DFT results

SnCd$_2$Te$_3$ (No. 40) was studied in r²SCAN (remark: without LO-TO splitting), where its top optical phonon equals 116 cm-1.